PBEsol on HSE06 geometries run on m-HfO2(001) on a-SiO2, O vacancy with added 2 H (charge +4; 0.5 Å into the amorphous SiO2 from the interface; nearest its centre are H at 0.9 Å, O at 1.5 Å and O at 2.1 Å) in a stack (remark: atoms' shifts narrowly missed their lab check; one small model of the interface; atoms move off their sites; the passivant doesn't stay bonded at the defect) finished: initial-state Si 2p binding energy shift due to the defect, for a single atom 3.5 Å from the defect centre = 1.71 eV, initial-state O 1s binding energy shift due to the defect, for a single atom 4.0 Å from the defect centre = 1.63 eV, initial-state O 1s binding energy shift due to the defect, for a single atom 4.5 Å from the defect centre = 1.36 eV, initial-state Si 2p binding energy shift due to the defect, for a single atom 4.6 Å from the defect centre = 1.30 eV, initial-state O 1s binding energy shift due to the defect, for a single atom 4.7 Å from the defect centre = 1.14 eV, initial-state O 1s binding energy shift due to the defect, for a single atom 4.9 Å from the defect centre = 1.40 eV
HSE06 ΔSCF on r²SCAN+rVV10 geometries run on chlorine-passivated Si0.5Ge0.5(100)-2×1 surface (one Cl on each dimer atom), N atom (bonded to 2 C and Hf, and to Si of the surface) of intact adsorbed Hf(NMe2)4, areal coverage of 0.82 per square nanometer (remark: its lab check passed, but had no case like this; one random arrangement of the alloy; at best metastable, as a reacted form is lower) finished: N 1s binding energy (referenced to the vacuum level of the adsorbate-free surface, calibrated to one measured line) = 404.77 eV
LDA run on La/V co-substituted Pca2₁ HfO2 (La on 6.25% of cation sites, V on 6.25% of cation sites), σ = 0, single SQS configuration, Hf28La2V2O64 (remark: not checked against measurements) finished: lattice parameter a = 5.229 Å, b-axis length = 5.000 Å, c lattice parameter = 5.038 Å
LC-ωPBE-D3(BJ)/SMD//B3LYP-D4 run on H3PO4-aided aqueous hydrolysis of Si-O in Si(C6H5)(OH)2-OSiH3, a cluster model of a low-κ film or a silane monolayer, 3 additional explicit H₂O, etchant at 1 mol L⁻¹, alternative pathway (associative) rather than the lowest found (remark: this method missed its lab check) finished: ΔG‡(25 °C, largest rise from reactants or any earlier minimum) = 80.5 kJ mol⁻¹
PBEsol on r²SCAN geometries run on bare (100)-oriented MgO surface, one impact of a neutral 35 eV Ar atom, θin = 0°, aimed 0.1 Å from the topmost atom, here O, along a line 0.09 Å from O in the top level and 0.10 Å from Mg 2.1 Å below the top level, surface at 0 K, at peak projectile force (remark: not checked against measurements; one trajectory, not a mean) finished: potential energy U, with U = 0 for the slab at rest and the projectile infinitely far away = 11.63 eV
GGA-PBEsol run on palladium at the coincidence-lattice interface between Cu(111) and the N-terminated (000-1) face of wurtzite-structure AlN, one solute per 0.72 nm² of interface, lattice-matched at 13:9 surface cells with a 13.9° twist, mismatch strain of -2.2% and -2.2% taken up by AlN (remark: the same calculation in r2SCAN missed its lab check; an idealized interface, with no sites tried inside the AlN; the cell's two interfaces act on each other across the thin layer; the fracture surfaces are metastable; the conductor would break within itself first) finished: Rice-Wang ΔW_sep per solute, solute retained on the cleaved Cu surface (< 0 embrittling) = -0.29 eV
DD-RSH-CAM run on alpha-TeO2 [P41212], Sr on Te's site (remark: this charge state isn't settled) finished: nearest-neighbor Sr-O distance (charge state 0) = 2.39 Å, Sr off-site displacement, q = 0 = 0.65 Å, nearest-neighbor Sr-O distance (charge state -2) = 2.39 Å, Sr off-site displacement, q = -2 = 0.59 Å
r²SCAN run on α-quartz silicon(IV) oxide, Zr_Si-Cu_i associate, ground-state configuration in each charge state (remark: the supercell may bias an open shell's anisotropy; not checked against measurements) finished: dE_f/dε_∥ ((001) biaxial strain, tension positive, charge state +2, EF = E_VBM) = -95 meV/%, minimum ∂E_form/∂ε over orientations, uniaxial tension along [100] with lateral relaxation, charge state +2, Fermi level at Ev = -142 meV/%, maximum strain derivative of the defect formation energy over orientations, uniaxial tension along [100], charge state +2, Fermi level at the VBM = 38 meV/%
LAK ΔSCF on r²SCAN geometries run on amorphous In-Ga-O with In:Ga = 1:5, O atom (of a hydroxyl; neighbours Ga at 2.19 Å (which has 6 O), In at 2.25 Å (5 O), In at 2.31 Å (6 O); H at 0.971 Å; 0.97 Å from the defect) at interstitial H (charge +1; as a hydroxyl; nearest metals Ga at 2.5 Å, In at 2.6 Å, Ga at 2.6 Å, In at 2.6 Å and Ga at 2.7 Å) (remark: a learned potential made the glass; without the cell's charged background, about 0.2 eV higher per unit of positive charge) finished: O 1s chemical shift in binding energy, referenced to the average of all O sites in the defect-free film = 1.64 eV
r²SCAN run on HfO2 [Pca21], La on Hf's site next to a vacancy of O, in its lowest form at each charge (remark: not checked against measurements) finished: transition level ε(0/+) measured from the VBM = 3.16 eV, pressure coefficient of ε(+1/0) − EV = 2 meV/GPa, linear pressure coefficient of E_CBM − ε(+1/0) = 9 meV/GPa
HSE06 + one-dimensional multiphonon theory run on wurtzite AlN [P63mc], W on Al's site, net spin 4 μB at charge -1 and 5 μB at charge -2 (remark: the carrier changes its orbital on the way; such values missed their lab check badly, and real capture can be far faster) finished: direct MPE electron capture cross section at 300 K (initial charge -1) = 1.7e-18 cm², direct MPE electron capture cross section at 150 K (initial charge -1) = 7.1e-20 cm², direct MPE electron capture cross section at 450 K (initial charge -1) = 6.7e-18 cm², direct multiphonon electron capture coefficient at 300 K for the defect in charge state -1 = 3.6e-11 cm³/s, activation energy of the electron capture cross-section near 300 K, charge state -1 = 0.10 eV
HSE06 on r²SCAN geometries run on cubic BN (F-43m) doped with Ge on 1.56% of the N sites (1.3×10²¹ cm⁻³), non-SOC calculation, ordered array of charge-neutral dopants, undoped r2SCAN cell parameters, dopant point group 3m (remark: not checked against measurements; another form is close in energy, and other methods may prefer it) finished: root-mean-square matrix element for hole scattering by dopants, multiplied by the cell volume, at wavevector transfer 0.75 Å⁻¹ and 0.30 eV from the band edge = 16 eV Å³
r²SCAN+rVV10 run on GeO2 (amorphous), reaction Ge-O + HCl → Ge-Cl + H-O of one molecule with one Ge-O bond, initial structure without the molecule, one site selected for a low TS, d(Ge–O) = 1.75 Å, ∠Ge–O–Ge = 128°, neighbors: 4 O (attacked Ge), 2 Ge (leaving O) (remark: a learned potential made the glass) finished: Bader charge on the attacked Ge atom = 2.51 e, leaving O Bader charge = -1.24 e
rev-vdW-DF2 run on unfunctionalized TiC(100), ordered monolayer of the carboxylic acid C13H26O2 (R-COOH → RCOO* + ½ H2, R = dodecyl), surface density 5.36 molecules per nm², 1 in each cell (remark: this kind of calculation missed its lab check) finished: d_SAM (top uncoated-surface atom to top adsorbate atom, excl. H) = 16.6 Å
ωB97M-V//r²SCAN+rVV10 run on β-Si3N4(0001) with 6.0 × 10^14 cm⁻² NH2 and 6.0 × 10^14 cm⁻² NH, etch step (*N)HfF3 + HCl(g) → *NH + HfClF3(g) (HCl breaking the last Hf-N back bond; once the site has reacted with 2 HF; Hf in place of the reacting Si atom; the site also has a dative bond to *NH2), surface area of 1.50 nm² per cell (remark: not checked against measurements) finished: energy of reaction between the separated reactants and the separated products = 0.76 eV, ΔE from separated reactants to adsorbed products, prior to desorption = -1.57 eV, desorption energy of the product molecule = 2.33 eV
HSE06 on r²SCAN geometries run on amorphous InGaZnO4 generated with a cooling rate of 3 K/ps, Zn atom (bonded to 4 O; 3.51 Å from the defect) at an O vacancy with one H 2.2 Å away (charge -1; as H on metal; the missing O was bonded to 2 Ga and 1 Zn; the metals nearest to the vacant site are Ga at 1.6 Å, Ga at 1.6 Å, Zn at 2.1 Å, Ga at 3.2 Å and Zn at 3.4 Å) (remark: such values missed their lab check; a learned potential made the glass; metals trap two of the electrons, and in HSE06 such forms are almost never as stable as charge +1) finished: ⁶⁷Zn quadrupolar coupling constant C_Q = -22.3 MHz